Computed values

## Ba5Mg (space group C2/m), (100) surface, 13.6 Å film
DFT (r2SCAN) results
work function: 2.37 eV

## Sc₆Sb₅Te (010) (space group C2/m, #12), 12.3-Å-thick slab
DFT (r2SCAN) results
work function: 4.07 eV

## LaY₂In (100) (space group I-4m2, #119), 9.5-Å-thick slab
rMS-RPBEl results
work function: 2.90 eV

## SrZn₂ (10-10) (space group P6₃/mmc, #194), 10.0-Å-thick slab
SOGGA results
work function: 2.42 eV

## YNiAl₃ (001) (space group Pnma, #62), 5.3-Å-thick slab
hybrid DFT (HSE06) results
work function: 3.17 eV

## Ti₂Ge (001) (space group I4/mmm, #139), 14.3-Å-thick slab
DFT (PBEsol) results
work function: 3.68 eV

## TiNb₂ (001) (space group Cmcm, #63), 9.5-Å-thick slab
DFT (r2SCAN) results
work function: 4.62 eV

## Pt2ZnGa2 (space group P4/mbm), (100) surface, 6.9 Å film
DFT (r2SCAN) results
work function: 4.74 eV

## IrCoGe₂ (110) (space group Fm-3m, #225), 4.2-Å-thick slab
DFT (r2SCAN) results
work function: 4.73 eV

## MgYAl₄, film, in (100) orientation,, ~9 Å thick ({11-20} of the parent hexagonal lattice), outermost Mg replaced by Ag
DFT (r2SCAN) results
work function: 4.04 eV

## La3Ir2PtSn3 (space group P-62m), (10-10) surface, 13.0 Å film
HSE12s results
work function: 2.73 eV

## V₅Se₄ (110) (space group I4/m, #87), 19.5-Å-thick slab
DFT (PBEsol) results
work function: 3.73 eV

## RbO2 (space group C2/c), (010) surface, 6.8 Å film
TASK results
work function: 3.30 eV

## TiAl2 (space group Pmmn), (010) surface, 5.6 Å film
SG4 results
work function: 3.93 eV

## Ni₂GaS₃ (010) (space group Cc, #9), 16.2-Å-thick slab
DFT (PBEsol) results
work function: 5.43 eV

## Sc₃Rh₄Zn (10-10) (space group R-3m, #166), 3.8-Å-thick slab
DFT (PBEsol) results
work function: 3.82 eV